Relaxed structures from a DFT study of the aqueous cleavage of the Ge-Si bond of GeH(SiH3)2-SiH3 (a cluster model of SiGe) by water (helped by H3PO4); 3 further explicit waters

They can include metastable forms and fragments. Learned potentials proposed many of the starting structures.

The reactants' complex (1 Ge, 21 H, 8 O, 1 P and 3 Si atoms, singlet), relaxed in B3LYP-D4 in a continuum of water:
34
pbc="F F F"
Si -1.548 -0.788 -1.991
Ge 0.583 -0.806 -3.083
Si 1.358 1.381 -3.665
Si 2.236 -1.962 -1.798
O 1.056 -0.722 1.692
O -1.811 1.876 0.782
P -0.378 2.317 0.292
O 0.405 1.024 -0.149
O 0.376 2.935 1.529
O -0.483 3.28 -0.824
O -2.042 0.317 2.878
O -1.211 -2.187 2.115
O 0.498 1.284 3.522
H -1.46 -1.3 -0.603
H -2.48 -1.675 -2.741
H -2.133 0.574 -1.975
H 0.413 -1.595 -4.407
H 2.227 1.3 -4.869
H 0.218 2.282 -3.978
H 2.151 1.979 -2.563
H 3.341 -2.431 -2.676
H 2.816 -1.069 -0.763
H 1.647 -3.145 -1.117
H 0.321 -1.367 1.827
H 1.85 -1.242 1.495
H -0.446 1.018 3.56
H 0.641 0.345 0.56
H 0.445 2.328 2.351
H -1.854 -0.625 2.648
H -2.918 0.329 3.293
H -1.227 -2.926 2.743
H -1.615 -2.529 1.3
H -1.881 1.264 1.583
H 0.904 0.536 3.03

The products' complex (1 Ge, 21 H, 8 O, 1 P and 3 Si atoms, singlet), relaxed in B3LYP-D4 in a continuum of water:
34
pbc="F F F"
Si 2.242 2.998 -1.324
Ge 0.196 2.303 -0.285
Si -1.797 2.477 -1.604
Si -1.917 -0.134 3.113
O 2.089 -0.464 1.836
O -1.145 -2.47 -1.956
P -1.764 -2.414 -0.503
O -3.117 -3.009 -0.474
O -0.781 -3.178 0.459
O -1.798 -0.904 -0.065
O 0.373 0.466 -0.07
O 1.123 -1.158 -2.078
O 1.741 -2.697 0.198
H 2.243 4.47 -1.519
H 2.372 2.326 -2.641
H 3.39 2.613 -0.464
H 0.034 2.871 1.141
H -2.987 2.113 -0.797
H -1.934 3.874 -2.088
H -1.682 1.56 -2.765
H -2 1.071 2.256
H -1.978 0.286 4.538
H -3.053 -1.043 2.834
H 1.702 -0.512 2.726
H 2.959 -0.05 1.953
H -0.272 -1.976 -2.082
H -0.635 -0.839 2.88
H 0.22 -2.979 0.367
H 1 0.213 0.652
H 0.919 -0.419 -1.447
H -0.914 -0.396 -0.034
H 1.454 -0.755 -2.895
H 1.766 -2.275 -0.685
H 1.949 -1.965 0.821
